formula; system; theory; remark; solute segregation energy, referenced to a substitutional site in bulk NiAl (negative values favour segregation) [eV]
NiAl (CsCl prototype), Σ5 (210)[001] symmetric tilt GB, Zr on Ni site; substituting for Ni 1.6 Å from the boundary plane, one solute atom per 0.73 nm²; DFT-r2SCAN; "not checked against measurements; a lower, rearranged form isn't counted"; -1.11